monoclinic Ba2MgPt2Sn3 (Cm, #8)
functional: DFT-r2SCAN
mean atoms-in-molecules (AIM) charge on Ba: 1.22 e
mean atoms-in-molecules (AIM) charge on Mg: 1.39 e
mean atoms-in-molecules (AIM) charge on Pt: -1.77 e
mean atoms-in-molecules (AIM) charge on Sn: -0.10 e

TlSCN (Pbcm)
functional: DFT-r2SCAN
mean atoms-in-molecules (AIM) charge on Tl: 0.75 e
mean atoms-in-molecules (AIM) charge on C: 0.51 e
mean atoms-in-molecules (AIM) charge on N: -1.41 e
mean atoms-in-molecules (AIM) charge on S: 0.14 e

monoclinic Bi2CuRuO6 (P2_1/c, #14)
functional: r2SCAN+U
mean atoms-in-molecules (AIM) charge on Bi: 2.00 e
mean atoms-in-molecules (AIM) charge on Cu: 0.83 e
mean atoms-in-molecules (AIM) charge on Ru: 1.98 e
mean atoms-in-molecules (AIM) charge on O: -1.14 e

orthorhombic Ba8Au2In3 (Cmmm, #65)
functional: DFT-r2SCAN
mean atoms-in-molecules (AIM) charge on Ba: 0.99 e
mean atoms-in-molecules (AIM) charge on Au: -1.75 e
mean atoms-in-molecules (AIM) charge on In: -1.48 e

MgFe3P2 (C2/m)
functional: DFT-r2SCAN
mean atoms-in-molecules (AIM) charge on Mg: 1.67 e
mean atoms-in-molecules (AIM) charge on Fe: 0.22 e
mean atoms-in-molecules (AIM) charge on P: -1.17 e

tetragonal Ca4YZn5 (P4/mmm, #123)
functional: DFT-r2SCAN
mean atoms-in-molecules (AIM) charge on Ca: 1.29 e
mean atoms-in-molecules (AIM) charge on Y: 1.48 e
mean atoms-in-molecules (AIM) charge on Zn: -1.33 e

LiNbO3-type lithium osmate
functional: DFT-r2SCAN
mean atoms-in-molecules (AIM) charge on Li: 0.90 e
mean atoms-in-molecules (AIM) charge on Os: 2.38 e
mean atoms-in-molecules (AIM) charge on O: -1.09 e

CrFeAl4 (P4/mmm)
functional: DFT-r2SCAN
mean atoms-in-molecules (AIM) charge on Cr: -0.90 e
mean atoms-in-molecules (AIM) charge on Fe: -2.52 e
mean atoms-in-molecules (AIM) charge on Al: 0.85 e

monoclinic Ni4GaGe3 (Cm, #8)
functional: DFT-r2SCAN
mean atoms-in-molecules (AIM) charge on Ni: -0.22 e
mean atoms-in-molecules (AIM) charge on Ga: 0.44 e
mean atoms-in-molecules (AIM) charge on Ge: 0.14 e

RbNaPuS3 (P21/m)
functional: r2SCAN+rVV10
mean atoms-in-molecules (AIM) charge on Rb: 0.80 e
mean atoms-in-molecules (AIM) charge on Na: 0.86 e
mean atoms-in-molecules (AIM) charge on Pu: 1.95 e
mean atoms-in-molecules (AIM) charge on S: -1.21 e

tetragonal Zr12TiIn3 (P4/mmm, #123)
functional: DFT-r2SCAN
mean atoms-in-molecules (AIM) charge on Zr: 0.35 e
mean atoms-in-molecules (AIM) charge on Ti: 0.25 e
mean atoms-in-molecules (AIM) charge on In: -1.49 e

monoclinic C7H7N3O2 (Pc, #7)
functional: r2SCAN+rVV10
mean atoms-in-molecules (AIM) charge on C: 0.13 e
mean atoms-in-molecules (AIM) charge on H: 0.20 e
mean atoms-in-molecules (AIM) charge on O: -0.54 e
mean atoms-in-molecules (AIM) charge on N: -0.39 e

tetragonal Y4RuIr3 (P4/mmm, #123)
functional: DFT-r2SCAN
mean atoms-in-molecules (AIM) charge on Y: 1.65 e
mean atoms-in-molecules (AIM) charge on Ru: -1.49 e
mean atoms-in-molecules (AIM) charge on Ir: -1.70 e

SmPO4 (P6422)
functional: DFT-r2SCAN
mean atoms-in-molecules (AIM) charge on Sm: 2.34 e
mean atoms-in-molecules (AIM) charge on P: 3.88 e
mean atoms-in-molecules (AIM) charge on O: -1.56 e

cubic Cs2B6H6 (Fm-3m, #225)
functional: DFT-r2SCAN
mean atoms-in-molecules (AIM) charge on Cs: 0.86 e
mean atoms-in-molecules (AIM) charge on B: 0.40 e
mean atoms-in-molecules (AIM) charge on H: -0.69 e

tetragonal Y2Ni3GaSi4 (P-4m2, #115)
functional: DFT-r2SCAN
mean atoms-in-molecules (AIM) charge on Y: 1.70 e
mean atoms-in-molecules (AIM) charge on Ni: -0.87 e
mean atoms-in-molecules (AIM) charge on Ga: 0.01 e
mean atoms-in-molecules (AIM) charge on Si: -0.20 e

MgSn3Se4 (R-3m)
functional: r2SCAN+rVV10
mean atoms-in-molecules (AIM) charge on Mg: 1.66 e
mean atoms-in-molecules (AIM) charge on Sn: 0.93 e
mean atoms-in-molecules (AIM) charge on Se: -1.12 e

monoclinic Ba2PdTeO6 (C2/m, #12)
functional: DFT-r2SCAN
mean atoms-in-molecules (AIM) charge on Ba: 1.63 e
mean atoms-in-molecules (AIM) charge on Pd: 1.01 e
mean atoms-in-molecules (AIM) charge on Te: 3.34 e
mean atoms-in-molecules (AIM) charge on O: -1.27 e

orthorhombic RhPtAl (Pnma, #62)
functional: DFT-r2SCAN
mean atoms-in-molecules (AIM) charge on Rh: -0.70 e
mean atoms-in-molecules (AIM) charge on Pt: -1.47 e
mean atoms-in-molecules (AIM) charge on Al: 2.18 e

monoclinic Cs2Tl2SnBr6 (C2/m, #12)
functional: r2SCAN+rVV10
mean atoms-in-molecules (AIM) charge on Cs: 0.84 e
mean atoms-in-molecules (AIM) charge on Tl: 0.66 e
mean atoms-in-molecules (AIM) charge on Sn: 1.19 e
mean atoms-in-molecules (AIM) charge on Br: -0.70 e

VCoRhGa (F-43m)
functional: DFT-r2SCAN
mean atoms-in-molecules (AIM) charge on V: 1.15 e
mean atoms-in-molecules (AIM) charge on Co: -0.21 e
mean atoms-in-molecules (AIM) charge on Rh: -1.18 e
mean atoms-in-molecules (AIM) charge on Ga: 0.24 e

TmZrSb (I4/mmm)
functional: DFT-r2SCAN
mean atoms-in-molecules (AIM) charge on Tm: 1.41 e
mean atoms-in-molecules (AIM) charge on Zr: 0.56 e
mean atoms-in-molecules (AIM) charge on Sb: -1.98 e

monoclinic Y7ScO12 (C2/c, #15)
functional: DFT-r2SCAN
mean atoms-in-molecules (AIM) charge on Y: 2.21 e
mean atoms-in-molecules (AIM) charge on Sc: 2.12 e
mean atoms-in-molecules (AIM) charge on O: -1.46 e

orthorhombic LaCrFe11 (Imm2, #44)
functional: DFT-r2SCAN
mean atoms-in-molecules (AIM) charge on La: 1.36 e
mean atoms-in-molecules (AIM) charge on Cr: 0.52 e
mean atoms-in-molecules (AIM) charge on Fe: -0.17 e

TiPN3 (Amm2)
functional: DFT-r2SCAN
mean atoms-in-molecules (AIM) charge on Ti: 2.14 e
mean atoms-in-molecules (AIM) charge on P: 3.57 e
mean atoms-in-molecules (AIM) charge on N: -1.91 e

alpha-pentalithium gallate
functional: DFT-r2SCAN
mean atoms-in-molecules (AIM) charge on Li: 0.88 e
mean atoms-in-molecules (AIM) charge on Ga: 1.80 e
mean atoms-in-molecules (AIM) charge on O: -1.56 e

NbV2Au2 (I4/mmm)
functional: DFT-r2SCAN
mean atoms-in-molecules (AIM) charge on Nb: 0.19 e
mean atoms-in-molecules (AIM) charge on V: 0.68 e
mean atoms-in-molecules (AIM) charge on Au: -0.77 e

cubic YbSiO3 (Pm-3m, #221)
functional: DFT-r2SCAN
mean atoms-in-molecules (AIM) charge on Yb: 1.61 e
mean atoms-in-molecules (AIM) charge on Si: 3.33 e
mean atoms-in-molecules (AIM) charge on O: -1.65 e

orthorhombic Y2GaSe (Cmcm, #63)
functional: DFT-r2SCAN
mean atoms-in-molecules (AIM) charge on Y: 1.61 e
mean atoms-in-molecules (AIM) charge on Ga: -1.61 e
mean atoms-in-molecules (AIM) charge on Se: -1.61 e

monoclinic KGaCr2O8 (C2/m, #12)
functional: DFT-r2SCAN
mean atoms-in-molecules (AIM) charge on K: 0.91 e
mean atoms-in-molecules (AIM) charge on Ga: 2.10 e
mean atoms-in-molecules (AIM) charge on Cr: 2.22 e
mean atoms-in-molecules (AIM) charge on O: -0.93 e

monoclinic Ba2PtAu (P2_1/m, #11)
functional: DFT-r2SCAN
mean atoms-in-molecules (AIM) charge on Ba: 1.23 e
mean atoms-in-molecules (AIM) charge on Pt: -1.41 e
mean atoms-in-molecules (AIM) charge on Au: -1.05 e

Ti3TaN (C2/m)
functional: DFT-r2SCAN
mean atoms-in-molecules (AIM) charge on Ti: 1.08 e
mean atoms-in-molecules (AIM) charge on Ta: -1.21 e
mean atoms-in-molecules (AIM) charge on N: -2.04 e